Simulation summary

Crystal  Space group  Functional  Result
rhombohedral MnCa3Cl8  R-3m, no. 166  r²SCAN+U+rVV10  electron density of states mass 0.98 m_e; effective density of conduction states at 300 K 2.5e+19 per cm³; distance to the next conduction band of its spin 0.10 eV; hole mass 2.7 m_e; hole density of states mass 3.6 m_e; effective density of valence states at 300 K 1.7e+20 per cm³
monoclinic Zr2Hf3Sc2  C2/m, no. 12  r2SCAN  volume 23.0 Å³/atom
tetragonal Bi2TlLi4K  P4/mmm, no. 123  r2SCAN  volume 23.8 Å³/atom
tetragonal ZnRu5V4  P4/mmm, no. 123  r2SCAN  interband ε2 (3 eV) 33; interband ε2 (5 eV) 12
orthorhombic AlGaMn2  Pmmm, no. 47  r2SCAN  largest spin moment within a sphere 3.31 μB
monoclinic ZnNaCl3  C2/c, no. 15  r²SCAN+rVV10  nearest neighbours (Zn–Cl) 2.22 Å; nearest neighbours (Na–Cl) 2.72 Å
tetragonal In2Sc5Sb  I4/mcm, no. 140  r2SCAN  field gradient Vzz (In) -8.38 ×10²¹ V/m²; field gradient's asymmetry (In) 0.68; quadrupole coupling size (In) 156 MHz; highest NQR line (In) 25.1 MHz; field gradient Vzz (Sb) -1.26 ×10²¹ V/m²; field gradient's asymmetry (Sb) 0.00
orthorhombic ZnCu3Ti  Cmcm, no. 63  r2SCAN  interband ε2 (3 eV) 14; interband ε2 (5 eV) 7.6